DFT results

crystal; functional; remark; in-plane (⊥ c) lattice thermal conductivity at 300 K [W/(m K)]
otavite (cadmium(II) carbonate); GGA-PBEsol; doubtful; 4.065